Calculated properties

formula & symmetry & case & method & remark & result \\
\hline
amorphous MoO$_{3}$ slab with a surface OH density of 4.1 per nm², modeling the native oxide on molybdenum & - & reaction [C2H3O2]* + HfCl4 → Cl* + [C2H3O2]HfCl3* at a full inhibitor layer of acetic acid (bound by AcOH + OH* → C2H3O2* + H2O; 4.1 per nm²), 1.46 nm² cell & HSE06-D3(BJ)//r2SCAN+rVV10 & not checked against measurements; a surface atom is drawn up, over an unknown barrier; in the adsorbed product the ligand only bridges to the surface; one patch of a glass that a learned potential made; other bonds change too; the reference layer relaxed to a lower form & ΔE$_{rxn}$ (separated reactants → adsorbed products) -0.93 eV \\
zirconium (Zr) & P6$_{3}$/mmc, hexagonal & Mo replacing Zr at the I$_{2}$ fault, (0001) plane, & PBEsol on r2SCAN geometries & not checked against measurements; a lower structure may be missing & E$_{seg}$ at the site nearest the fault plane, negative for binding -0.096 eV; ΔE$_{seg}$ (most favorable site near the fault, negative = segregation favored) -0.246 eV \\
Pt(MeCp)Me3 adsorbed on TiN(111), with a full layer of O in the places of the next N & - & coverage 1.08 per nm², intact & r2SCAN+rVV10 & not checked against measurements; an idealized termination; a bond of the surface opens & ΔE$_{ads}$ (negative means binding) -0.70 eV \\
Y-doped wurtzite GaN with Y on 8.33% of cation sites & - & (0001) film at -3% biaxial strain, one quasi-random Ga44Y4N48 cell, lowest unconstrained path found for polarization reversal in 48 formula units & r2SCAN+rVV10 & - & volume per cation site at the transition state 23.19 Å3; c/a (TS) 1.739; calculated band gap E$_{g}$ (at the transition state) 2.37 eV \\
As2Se3 & C2/m & interstitial Mg & hybrid DFT (HSE06) & - & r$_{min}$(Mg–Se), charge state q = +2 2.68 Å; r$_{min}$(Mg–Se), charge state q = 0 2.53 Å \\
purple gold (AuAl$_{2}$) & Fm-3m, cubic & Cl$_{i}$ diffusion, under 1 bar each of HCl and H2, as if the solution stayed dilute and no compound formed & PBEsol + harmonic transition-state theory on rescaled r2SCAN geometries and vibrations & not checked against measurements; the barrier differs much at the rougher settings that chose the path; reaching this path from the most stable site may cost more & log10 permeability in atoms/(m·s) at 100 °C -27.7; log10 permeability in atoms/(m·s) at 400 °C -7.5; log10 permeability in atoms/(m·s) at 800 °C 1.9 \\
the reaction SiCl3CH3* → CH3* + SiCl3* on Si-terminated MnP-type RhSi(011) (axes b < a < c) & - & - & optB88-vdW//rev-vdW-DF2 & the same calculation in rev-vdW-DF2 missed its lab check; a structure isn't fully relaxed & transition-state energy relative to the adsorbed reactant 1.87 eV; transition-state energy referenced to the vapour-phase reactant 1.28 eV \\
O-vacancy defect in a-In-Ga-Zn-O of metal composition In:Ga:Zn = 3:2:1 (atomic) & - & 174-atom sample no. 5, Fermi level at the conduction band minimum, against ½O2 & HSE06 (relaxed in HSE06) & a learned potential made the glass; not checked against measurements & defect formation energy at the lowest-energy site, q = +2 2.21 eV; defect formation energy at the lowest-energy site, q = 0 2.36 eV \\
Mo (110), bare & - & reaction Ru(tmm)(CO)3 → Ru(tmm)(CO)2* + CO* (Ru(tmm)(CO)3 = tricarbonyl(trimethylenemethane)ruthenium) at a full inhibitor layer of acetic acid (bound by AcOH → C2H3O* + O* + ½ H2; 3.9 per nm²), less one molecule per cell,, 1.54 nm² cell, gas at 10 Pa & transition-state theory on r2SCAN+rVV10 & not checked against measurements; from a constrained structure, not a true saddle; the inhibitors move aside, over an unknown barrier; the top may be a constrained point on the way into the layer; with estimated vibrations & log10 of the net rate per site in s⁻¹ at 150 °C, ignoring competing reactions -9.1; log10 of the net rate per site in s⁻¹ at 250 °C, ignoring competing reactions -8.0; log10 of the net rate per site in s⁻¹ at 350 °C, ignoring competing reactions -7.2 \\
substitutional Mo at the Ni site 1.6 Å below the Ni/Si-terminated NiSi(010) surface & - & axes b < a < c & rev-vdW-DF2 & - & height of Mo relative to the top atomic plane of the clean surface -1.22 Å; deviation of the molybdenum atom from the regular lattice position 0.49 Å; shortest d(Mo–Si) 2.43 Å; shortest d(Mo–Ni) 2.61 Å; atoms-in-molecules (AIM) charge of molybdenum 0.20 e; largest host-lattice atomic displacement u$_{max}$ 0.71 Å \\
Cl in place of one N atom 4.8 Å below the N-terminated ε-TaN(10-11) surface & - & - & BEEF-vdW on rescaled rev-vdW-DF2 geometries & the same calculation in rev-vdW-DF2 missed its lab check on pure metals & substitution energy (Cl taken from gaseous HCl minus ½ H2, N returned to gaseous NH3 minus 3/2 H2) 5.80 eV \\
the gas-phase ion-pair formation e⁻ + CdCl2 → CdCl⁺ + Cl⁻ + e⁻ & - & - & r2SCAN-D4//ωB97X-D3(BJ) & not checked against measurements & 0 K thermochemical threshold energy 9.06 eV \\
electron-impact cracking of FeF(CO)$_{2}$ gas to FeF(CO)⁺ + CO + 2e⁻ & - & - & r2SCAN-D4//ωB97X-D3(BJ) & not checked against measurements; a ground state's spin is unsure & 0 K thermochemical threshold energy 9.54 eV \\
Hf$_{0.5}$Zr$_{0.5}$O$_{2}$, tetragonal, S.G. P42/nmc, 6.25% of cation sites occupied by Ce & - & clamped to the polar phase's (111) plane at 0% biaxial strain, in its own lowest orientation, one quasi-random Hf15Zr15Ce2O64 cell & r2SCAN+rVV10 & - & Bader charge of Ce (average) 2.42 e; Bader charge of Hf (average) 2.74 e; Bader charge of Zr (average) 2.70 e; Bader charge of O (average) -1.35 e \\
single Ag atom on freestanding 1H-WS$_{2}$ monolayer with an S divacancy formed by removing the top and bottom S atoms of one column & - & at the transition state for passing through & r2SCAN+rVV10 & - & out-of-plane distance from the centre plane of the sheet 0.00 Å; electrons lost by Ag according to Bader charge analysis -0.36 e; site-projected moment of Ag (Hirshfeld scheme) 0.11 Bohr magnetons; net spin moment 1 Bohr magnetons; minimum Ag–W distance 2.49 Å; E$_{def}$(sheet) 6.04 eV \\
gaseous Ga(EtCp)Me2 & - & name: (ethylcyclopentadienyl)dimethylgallium & ωB97M-V//ωB97X-D3(BJ) & - & change in cation energy upon geometry optimization from the neutral structure (cation rearranges) -0.63 eV \\
AlN(10-10), with one F on each top Al and one H on each top N, after adsorbing 1.1 HF per nm² & - & reaction HF(g) → HF(surface, split or whole), 0.93 nm² cell & r2SCAN+rVV10 & not checked against measurements & cumulative average reaction energy up to this coverage, starting from zero -0.56 eV \\
monoclinic hafnia & - & In substitutional on Hf (In$_{Hf}$), charge 0, spin 1/2, about C1 symmetry, nucleus: Hf with 7 O at 2.05 to 2.25 Å, 2.11 Å from the atom with the most spin & PBEsol on HSE06 geometries & a lower, rearranged state exists & Voronoi spin population of the atom -0.006 electrons \\
bare amorphous InGaZnO4 & - & reaction BCl3 → BCl2* + Cl* (dissociative adsorption), 1.16 nm² cell & r2SCAN+rVV10 & one patch of a glass that a learned potential made & zero-point correction to the reaction energy (from the separated reactants to the product) 0.04 eV \\
gaseous MoSF & - & name: fluorosulfidomolybdenum & binary-encounter-Bethe (BEB) theory on Hartree-Fock orbitals with an ωB97M-V threshold & not checked against measurements; Hartree-Fock's electronic state may differ from DFT's & maximum total electron-impact ionization cross section 8.84 Å²; electron ionization (EI) cross-section peak energy 76 eV \\
gas-phase bond fission of IrOBr$_{4}$ yielding IrOBr$_{3}$ + Br & - & - & B2GP-PLYP-D3(BJ)//ωB97X-D3(BJ) & not checked against measurements & D_0 0.85 eV \\
NbNi$_{3}$ & Pmmn, orthorhombic & r2SCAN structure, axes a < c < b & DFT (r2SCAN) & - & specific Sharvin conductance, (111) plane 0.555 ×10¹⁵ S/m² \\
interstitial H in amorphous Ga2O3 & - & 180-atom sample no. 3, Fermi level at the conduction band minimum, against ½H2 & DFT (r2SCAN) & a learned potential made the glass; not checked against measurements; includes a lasting rearrangement of the glass & ΔE$_{f}$ of OH adjacent to two trapped electrons at its lowest-energy site (q = -1) 0.33 eV \\
wurtzite AlN with Sr on 12.5% of the cation sites and Zr on 12.5% of the cation sites & - & stress-free, one quasi-random Al36Sr6Zr6N48 cell & hybrid DFT (HSE06) & - & stiffened longitudinal acoustic velocity along c 8.35 km s⁻¹ \\
clean (0001) surface of β-Si$_{3}$N$_{4}$ & - & Hf atom (bonded to 4 Cl, and to 3 N of the surface) of intact adsorbed HfCl4, coverage 0.67 per nm² & PBEsol ΔSCF on r2SCAN+rVV10 geometries & its lab check passed, but had no case like this; the surface is metastable, as it has a lower form; partly dissociated, with a bond stretched by over 18%; its calibration, in a metal, may not carry over; less sure, as electrons probably drifted into a level that the hole pulls down; less sure for a transition metal in a compound & BE(Hf 4f7/2) relative to E$_{vac}$ of the surface prior to adsorption (single-line experimental calibration) 22.14 eV \\
amorphous In-Ga-Zn-O (In:Ga:Zn = 4:1:1) & - & In atom (with a share of the trapped electrons; neighbours O at 2.08, 2.10 and 2.15 Å; nearest metal In at 2.86 Å; 1.48 Å from the defect) at an O vacancy (charge 0; the missing O was bonded to 3 In; nearest metals In at 1.5 Å, In at 1.9 Å, In at 2.9 Å, In at 3.5 Å and In at 3.7 Å) & r2SCAN ΔSCF & not checked against measurements; a learned potential made the glass; the structure isn't a minimum in HSE06 & In 3d XPS binding energy shift vs. the mean over In atoms in the defect-free film -0.47 eV \\
bare (111)-oriented copper surface & - & ordered monolayer of the carboxylic acid C12H25NO2 (R-COOH → RCOO* + ½ H2, R = 11-aminoundecyl), 4.55 molecules per nm², 1 per cell & optB88-vdW on rev-vdW-DF2 geometries & not checked against measurements; noisy by about 0.05 eV & substrate work function before coating 5.06 eV \\
removal of one neutral oxygen atom from RhOBr⁺ in vacuum to leave RhBr⁺ & - & - & ωB97M-V//ωB97X-D3(BJ) & not checked against measurements; unsure, as CCSD(T) disagrees; a ground state's spin is unsure & dissociation energy (T = 0 K) 2.45 eV \\
rupture of the Si–Si bond in Si(SiH$_{3}$)(OH)$_{2}$-SiH$_{3}$ (a cluster representing silicon) by hydrolysis in aqueous medium with NH$_{3}$ as promoter & - & 3 further explicit waters, etchant at 1 mol/L, associative path & ωB97M-V/SMD//B3LYP-D4 & this method missed its lab check; the change with temperature is unreliable & ΔG‡(80 °C, largest rise from reactants or any earlier minimum) 63.3 kJ/mol; log10 of the reaction rate per bond in 1/s from the Eyring equation at 80 °C with 1 M etchant 3.5 \\
dinickel silicide (Ni$_{2}$Si) & Pnma, orthorhombic & Si interstitial (Si$_{i}$) & PBEsol + transition-state theory with r2SCAN vibrations & the same calculation in r2SCAN missed its lab check on diffusion in compounds; its lowest form is Si on Ni's site plus Ni interstitial & log₁₀ of the defect's own diffusivity parallel to b (cm²/s, not multiplied by defect concentration) at 300 °C -8.9 \\
4H-silicon carbide & P6$_{3}$mc, hexagonal & I substitutional on C (I$_{C}$), 4H polytype, hexagonal (h) C site, charge +3 & DFT-PBEsol & from a small supercell, whose images affect the defect strongly & d(I–Si) for the 3 closest Si atoms 2.39 Å; harmonic iodine–silicon stretch constant for the 3 closest silicon atoms 11.0 eV/Å²; 4th shortest I–Si interatomic distance 2.41 Å; I–Si stretching force constant for the 4th nearest Si atom 9.7 eV/Å² \\
dimerized Si(100)-(2×1) with one terminal Si-H bond per dimer atom & - & etch step (*Si)2(*SiH)SiH + HCl(g) → (*Si)2SiHCl + *SiH2 (HCl breaking the Si-Si dimer bond; doped with P; P in place of a subsurface Si, two bonds from the site), 1.18 nm² cell & rev-vdW-DF2//r2SCAN+rVV10 & r2SCAN+rVV10 missed its lab check on barriers; a state is metallic, and so sensitive to the k-mesh; for very heavy doping, and the dopant's effect is uncertain by about 0.1 eV & intrinsic activation barrier (referenced to the adsorbed reactants) 1.14 eV; barrier height relative to the separated reactants 0.99 eV; reverse barrier 1.72 eV; overall forward barrier (maximum energy rise between any two states in reaction order) 1.14 eV \\